Computed values

optB88-vdW//rev-vdW-DF2 predicts that the surface reaction MoO2(C2H5)I_ads → MoO2(C2H4)I_ads + H_ads on single-crystal Mo(110) (remark: this method puts whole depositions too far uphill) has an energy of reaction with all species adsorbed separately of -0.52 eV.
ωB97M-V/C-PCM//B3LYP-D4 gives the aqueous-phase reaction between H3PO4 and SiH2(OH)(SiH3) forming H2O and P(O)(OH)2(OSiH2SiH3) (1 M undissociated species in pure water, implicit solvent only) (remark: checked against only a few measurements) a change in Gibbs energy on reaction at 25 °C of 4.2 kJ/mol.
scalar-relativistic r²SCAN predicts that a free pair of neutral fluorine and iridium atoms (lowest-lying state found, taken as positive with the positive pole at Ir) has a dipole moment at R = 1.1 Å of -2.92 D, a dipole moment at R = 1.2 Å of -2.01 D, a dipole moment at R = 1.3 Å of -1.13 D, a dipole moment at R = 1.4 Å of -0.33 D, a dipole moment at R = 1.5 Å of 0.41 D and a dipole moment at R = 1.6 Å of 1.10 D.
DFT-LDA predicts that Mg/Hf co-substituted wurtzite Al0.75Sc0.25N with cation-site fractions of 2.08% Mg and 2.08% Hf (stress-free, Al34Sc12HfMgN48 SQS supercell, one configuration) has an open-circuit longitudinal sound velocity along the c axis of 8.74 km/s.
HSE06 ΔSCF on r²SCAN geometries gives an In atom (with a share of the trapped electrons; neighbours O at 2.13, 2.24 and 2.24 Å; nearest metal In at 2.82 Å; 2.6 Å from the defect) at interstitial H (charge -1; as a hydroxyl; nearest metals Ga at 2.4 Å, Ga at 2.5 Å, In at 2.6 Å, Ga at 2.7 Å and In at 2.9 Å) in amorphous In-Ga-Zn oxide (In:Ga:Zn = 1:4:1) (remark: not checked against measurements; a learned potential made the glass; metals trap two of the electrons, and in HSE06 such forms are almost never as stable as charge +1; includes a lasting rearrangement of the glass; without the cell's charged background, about 0.2 eV higher per unit of positive charge) an In 3d core-level binding energy shift relative to the In average in the defect-free film of -0.13 eV.
r²SCAN+rVV10//rev-vdW-DF2 gives the bond-breaking step that turns adsorbed CH3NH2 into adsorbed CH2NH2 plus hydrogen adatom on Al/Sc-terminated Al3Sc(111) (remark: the same calculation in rev-vdW-DF2 missed its lab check) an Ea from the adsorbed reactant of 1.49 eV and a transition-state energy referenced to the vapor-phase reactant of 0.26 eV.
r²SCAN on HSE06 geometries gives a complex of a hydrogen interstitial and a vacancy on the oxygen sublattice (H_i–V_O) in hexagonal GeO2 (charge 0, spin 1/2, about C1 symmetry, nucleus: O with 2 Ge at 1.73 to 1.78 Å, 3.97 Å from the atom with the most spin) (remark: this charge is never the stable one) a ¹⁷O quadrupole coupling constant of -6.66 MHz and a Voronoi spin population of the atom of 0.063 electrons.
DFT (r2SCAN) predicts that an O atom (neighbours Ga at 2.03 Å (which has 5 O), In at 2.04 Å (4 O), In at 2.22 Å (6 O); 2.34 Å from the defect) at an O vacancy (charge +2; the missing O was bonded to 2 In and 1 Ga; nearest metals In at 2.3 Å, In at 2.5 Å, Ga at 3.0 Å, In at 3.2 Å and Ga at 3.4 Å) in non-crystalline InGaZnO4 (remark: not checked against measurements; a learned potential made the glass; without the cell's charged background, about 0.2 eV higher per unit of positive charge; with the core hole its sign may differ) has an initial-state O 1s core-level shift (CLS) from the mean O binding energy in the defect-free film of 0.51 eV and an initial-state O 1s core-level binding energy shift relative to the same atom in the defect-free structure of 0.80 eV.
rev-vdW-DF2 gives the CH2C(CH)C(CH2)O* + O* → CH2C(C)C(CH2)O* + OH* step on the (10-11) surface of Ru a C-H separation at the saddle point for the dissociating bond of 1.40 Å, a H–O distance in the transition state, forming bond of 1.18 Å, a transition-state imaginary-mode wavenumber with immobile slab atoms, sign dropped of 1286 cm⁻¹, a net adsorbate charge at the transition state from Bader analysis of -1.64 e and a zero-point energy correction to the forward activation energy of -0.14 eV.
r²SCAN+rVV10 predicts that the reaction C=C + HF → C(F)-CH of one molecule with one C=C bond in hydrogenated amorphous carbon (a-C:H) with 36% H (modelled as C96H54) (at one 1.34 Å bond picked for a low transition state, with the attacked C bonded to 3 C, and the double bond's other C to 1 H and 2 C at angles of 116° and 128° to the bond, in the product) (remark: the glass is a bond-switching model) has a Bader charge on the attacked C atom of 0.46 e, a Bader charge of the double bond's other C of 0.00 e, a Bader charge on the F atom of the molecule of -0.66 e and an atoms-in-molecules (AIM) net charge of the transferred hydrogen of 0.06 e.
scalar-relativistic r²SCAN gives a free pair of neutral aluminum and tellurium atoms (lowest-lying state found, unrestricted orbitals) a N↑ − N↓ at 0.2 Å separation of 1, a N↑ − N↓ at 0.25 Å separation of 1, a N↑ − N↓ at 0.3 Å separation of 1, a N↑ − N↓ at 0.35 Å separation of 1, a N↑ − N↓ at 0.4 Å separation of 3 and a N↑ − N↓ at 0.45 Å separation of 3.
hybrid DFT (HSE06) gives hydrogen interstitial defect in amorphous In-Ga-Zn oxide of metal composition In:Ga:Zn = 5:1:3 (remark: a learned potential made the glass; probably too shallow; leaves out levels buried in the valence band) a standard deviation over sites of the occupied Kohn-Sham level of H, charge -1 of 0.22 eV.
r²SCAN+rVV10 gives an isolated slab with 4 metal-atom layers built from bulk ferroelectric Pca21 HfO2 in the (011) orientation (polar axis [001], adsorbed species: OH⁻ (positive face) and H⁺ (negative face), 1 each per 37 Å²) (remark: not checked against measurements) an interlayer spacing between cation layers 1 and 2 (numbered from the positively polarized surface) of 1.340 Å, an interlayer spacing between cation layers 2 and 3 (numbered from the positively polarized surface) of 2.046 Å and an interlayer spacing between cation layers 3 and 4 (numbered from the positively polarized surface) of 1.538 Å.
harmonic transition-state theory on rev-vdW-DF2 predicts that the surface reaction CH3CH2CH2C_ads → CH3CH2CHC_ads + H_ads on single-crystal Rh(111) (remark: this method missed its lab check on barriers) has a log10(k1/s⁻¹), forward step, T = 200 °C of 6.7, a log10(k1/s⁻¹), forward step, T = 300 °C of 7.8, a log10(k1/s⁻¹), forward step, T = 400 °C of 8.6 and a log10 of the reverse rate constant in s⁻¹ at 300 °C, per site at unit coverages of 7.1.
PBEsol + transition-state theory with r²SCAN vibrations predicts that Pt vacancy in Pt2Si [I4/mmm] (remark: the same calculation in r2SCAN missed its lab check on diffusion in compounds) has a log10 of the defect diffusivity in the basal plane in cm²/s at 300 °C of -13.3.
hybrid DFT (HSE06) gives a complex of a hydrogen interstitial and a vacancy on the oxygen sublattice (H_i–V_O) in monoclinic Ga2O3 (oxygen site having 3 gallium neighbours, mean distance 1.91 Å, excess of spin-up over spin-down worth 1 μB at charge +2 and 0 μB at charge +1, charge +1 relaxed to a metastable form) (remark: one charge is never the lowest (negative U); the pair isn't bound at some charges; the host also self-traps holes; such barriers missed their lab check, and real ones can be far lower) a classical thermal barrier for hole capture from the 1D configuration-coordinate model, starting charge state +1 of 0.16 eV and a hole capture barrier from Marcus theory (initial charge state +1) of 0.16 eV.
transition-state theory on PBE0-D3(BJ) gives the gas-phase reaction B(OMe)3 + H2O → B(OH)(OMe)2 + MeOH (remark: not checked against measurements; the barrier from the reactants' complex may be much higher) a log10 of the effective first-order rate constant in s⁻¹ for 100 Pa of coreactant at 200 °C of -7.0, a log10 of the effective first-order rate constant in s⁻¹ for 100 Pa of coreactant at 300 °C of -5.3 and a log10 of the effective first-order rate constant in s⁻¹ for 100 Pa of coreactant at 400 °C of -4.1.
r²SCAN+rVV10 predicts that Lu/Nb co-doped tetragonal HfO2 (P42/nmc) with 12.5% Lu and 12.5% Nb on the cation sites (stress-free, Hf24Lu4Nb4O64 SQS supercell, one configuration) has a volume per cation site of 33.27 Å^3.
a collision-limit estimate on CCSD(T)//PBE0-D3(BJ) gives the gas-phase reaction ZrH(OMe)3 → ZrH(OMe)2 + OMe (remark: not checked against measurements) a log10 of the upper limit to the high-pressure-limit rate constant (s⁻¹) at 200 °C of -36.3, a log10 of the upper limit to the high-pressure-limit rate constant (s⁻¹) at 300 °C of -26.5 and a log10 of the upper limit to the high-pressure-limit rate constant (s⁻¹) at 400 °C of -19.7.
transition-state theory on r²SCAN+rVV10 predicts that the reaction O-H* + Hf(NMe2)4 → O-Hf(NMe2)3* + HNMe2 (Hf(NMe2)4 = tetrakis(dimethylamido)hafnium) at a full inhibitor layer of butanethiol (bound by BuSH + OH* → C4H9S* + H2O; 3.0 per nm²), less one molecule per cell, on hydroxylated m-ZrO2(-111) surface (4.5 bridging OH/nm²) (1.33 nm² periodic slab, gas held at 10 Pa) (remark: not checked against measurements; an unconfirmed saddle; with estimated vibrations) has a kB T² d ln k/dT for the reaction from the adsorbed state at 250 °C of 0.67 eV, a log10 of the first-order pre-exponential factor for reaction of the adsorbed species in s⁻¹ at 250 °C of 13.1, a log10 of the forward rate constant from the adsorbed state (s⁻¹) at 250 °C of 6.6, a base-10 logarithm of the reverse rate coefficient in s⁻¹ at 250 °C of 9.8 and a log10 of the reaction probability at 250 °C of -4.8.
r²SCAN+rVV10 gives the reaction O-H* + Ru(EtCp)(dmpd) → O-Ru(dmpd)* + EtCpH (first ligand exchange; dmpd = 2,4-dimethylpentadienyl) on α-cristobalite SiO2(101) with 4.9 single silanols per nm² (1.63 nm² cell) a Bader charge on the reacting O atom in the transition state of -1.58 e, a Bader charge on the reacting H atom in the transition state of 0.14 e and a Bader charge on the reacting Ru atom in the transition state of 0.82 e.
CCSD(T)//ωB97X-D3(BJ) gives the gas-phase dissociative electron attachment e⁻ + InMe(SMe) → In(SMe)⁻ + CH3 (remark: not checked against measurements) an Eth (thermochemical, 0 K) of 0.34 eV.
DFT (PBEsol) gives TiO2 with a rutile-type crystal structure (film orientation: (001), biaxial strain: +3%, space group: I-4, axes: ideal rutile cell with a ≤ b) (remark: not checked against measurements) an a of 4.731 Å, a unit cell parameter b of 4.731 Å, a unit-cell edge length c of 2.899 Å and a Vf.u. of 32.44 Å^3.
r²SCAN + T-matrix and Boltzmann transport predicts that iron at a substitutional site (Fe_C) in cubic diamond (C) (uncharged) (remark: this method missed its lab check) has a threshold defect concentration (10% decrease in lattice thermal conductivity κ_lat, 300 K) of 1.6e+18 cm^-3 and a threshold defect concentration (50% decrease in lattice thermal conductivity κ_lat, 300 K) of 2.5e+19 cm^-3.
ωB97M-V without VV10//ωB97X-D3(BJ) predicts that gaseous CO2 (name: carbon dioxide) (remark: not checked against measurements) has an α_iso (static, electronic) of 2.55 Å^3.
HSE06 (partly with r²SCAN force constants) + T-matrix and Boltzmann transport predicts that P on B's site in cubic BAs [F-43m] (charge +1, 1 unpaired electron, no free-carrier scattering, 1e20 defects/cm³) (remark: the same calculation in r2SCAN missed its lab check on dopants that give free carriers; leaves out scattering by the defect's spin or reorientation; rough, as its electronic state depends on the k-points) has an average defect scattering rate of 1.5 THz phonons from the force-constant difference alone of 5.6 ns⁻¹, an average defect scattering rate of 2 THz phonons from the force-constant difference alone of 50 ns⁻¹, an average defect scattering rate of 3 THz phonons from the force-constant difference alone of 150 ns⁻¹, an average defect scattering rate of 4 THz phonons from the force-constant difference alone of 78 ns⁻¹, an average defect scattering rate of 6 THz phonons from the force-constant difference alone of 56 ns⁻¹ and an average defect scattering rate of 8 THz phonons from the force-constant difference alone of 54 ns⁻¹.
detailed balance with unit sticking on optB88-vdW//rev-vdW-DF2 predicts that SiF3I adsorbed on the (110) facet of tetragonal-phase MoSi2 terminated by molybdenum and silicon (remark: the same calculation in rev-vdW-DF2 missed its lab check on binding energies) has a log10 of the rate constant for desorption in s⁻¹ at 200 °C of 7.9, a log10 of the rate constant for desorption in s⁻¹ at 300 °C of 9.2 and a log10 of the rate constant for desorption in s⁻¹ at 400 °C of 10.1.
ωB97M-V/C-PCM//B3LYP-D4 predicts that the aqueous reaction SiHF(SiH3)2 + H2O → SiF(OH)(SiH3)2 + H2 (undissociated molecules at 1 mol/L in pure water, no explicit solvent) (remark: checked against only a few measurements) has a change in Gibbs energy on reaction at 25 °C of -82.6 kJ/mol.
transition-state theory on ωB97M-V//PBE0-D3(BJ) predicts that the gas-phase reaction SbH2(OiPr) → SbH + iPrOH (remark: not checked against measurements; the products need a change of spin) has a log10[k∞(200 °C)/s⁻¹] of -8.4, a log10[k∞(300 °C)/s⁻¹] of -4.6 and a log10[k∞(400 °C)/s⁻¹] of -1.9.
CCSD(T)//ωB97X-D3(BJ) gives gas-phase SiH4 activation by Rh(CH2CHCH2)(CO) through oxidative addition to yield RhH(CH2CHCH2)(SiH3)(CO) (remark: the same calculation in ωB97M-V missed its lab check on transition metals' reaction enthalpies; the bond is only partly broken in the product) an enthalpy of reaction at 298 K of -135.1 kJ/mol.
DFT-LDA gives wurtzite Al0.67Sc0.33N with Hf on 2.08% of the cation sites and C on 2.08% of the anion sites (stress-free, Al31Sc16HfCN47 SQS supercell, one configuration) an ε⊥(0) relative to c at fixed strain of 10.04 and a low-frequency dielectric constant for E ∥ c, clamped cell of 14.92.
CCSD(T)//PBE0-D3(BJ) predicts that the gas-phase reaction WCl4 + H2 → WHCl3 + HCl (remark: not checked against measurements) has a reaction enthalpy at 298 K of 91.1 kJ/mol.